Calculated properties

a single gas-phase pair of neutral C and Ta atoms (lowest potential curve found, separated-atom asymptote set to zero) was studied in scalar-relativistic Hartree-Fock (remark: not checked against measurements), where its interaction energy (0.5 Å apart) equals 668.7 eV, its interaction energy (0.6 Å apart) equals 372.8 eV and its interaction energy (0.7 Å apart) equals 213.9 eV.
Within scalar-relativistic LDA, a single gas-phase pair of neutral Sc and Xe atoms (lowest potential curve found, separated-atom asymptote set to zero) (remark: not checked against measurements) is found to have an interaction energy (1.2 Å apart) of 87.59 eV, an interaction energy (1.3 Å apart) of 61.53 eV, an interaction energy (1.4 Å apart) of 43.61 eV, an interaction energy (1.5 Å apart) of 30.53 eV, an interaction energy (1.6 Å apart) of 21.36 eV and an interaction energy (1.8 Å apart) of 10.37 eV.
a single gas-phase pair of neutral Ni and Hf atoms (lowest potential curve found, separated-atom asymptote set to zero) was studied in scalar-relativistic MP2 (remark: not checked against measurements; less sure, as one determinant describes the pair poorly), where its interaction energy (0.9 Å apart) equals 217.3 eV.
Within scalar-relativistic ωB97M-V, a single gas-phase pair of neutral Na and Rh atoms (lowest potential curve found, separated-atom asymptote set to zero) (remark: not checked against measurements) is found to have an interaction energy (1.1 Å apart) of 51.15 eV, an interaction energy (1.2 Å apart) of 32.03 eV, an interaction energy (1.3 Å apart) of 20.05 eV, an interaction energy (1.4 Å apart) of 12.65 eV, an interaction energy (1.5 Å apart) of 8.095 eV and an interaction energy (1.6 Å apart) of 5.286 eV.
Within scalar-relativistic CCSD(T), an isolated pair of neutral Ne and Pt atoms (lowest electronic state found, relative to the separate atoms) (remark: not checked against measurements) is found to have an interaction energy (0.3 Å apart) of 4776.2 eV, an interaction energy (0.35 Å apart) of 3195.5 eV, an interaction energy (0.4 Å apart) of 2226.7 eV, an interaction energy (0.45 Å apart) of 1595.3 eV, an interaction energy (0.5 Å apart) of 1160.1 eV and an interaction energy (0.6 Å apart) of 634.4 eV.
Within scalar-relativistic Hartree-Fock, a single gas-phase pair of neutral F and Ta atoms (lowest potential curve found, separated-atom asymptote set to zero) (remark: not checked against measurements) is found to have an interaction energy (0.5 Å apart) of 954.0 eV, an interaction energy (0.6 Å apart) of 519.6 eV and an interaction energy (0.7 Å apart) of 289.1 eV.
Within scalar-relativistic LDA, a single gas-phase pair of neutral Y and La atoms (lowest potential curve found, separated-atom asymptote set to zero) (remark: not checked against measurements) is found to have an interaction energy (0.35 Å apart) of 8388.2 eV, an interaction energy (0.4 Å apart) of 5746.0 eV, an interaction energy (0.45 Å apart) of 4116.3 eV, an interaction energy (0.5 Å apart) of 3048.2 eV, an interaction energy (0.6 Å apart) of 1745.8 eV and an interaction energy (0.7 Å apart) of 1013.9 eV.
a single gas-phase pair of neutral Ni and Bi atoms (lowest potential curve found, separated-atom asymptote set to zero) was studied in scalar-relativistic PBE0 (remark: not checked against measurements), where its interaction energy (0.8 Å apart) equals 503.7 eV and its interaction energy (0.9 Å apart) equals 311.2 eV.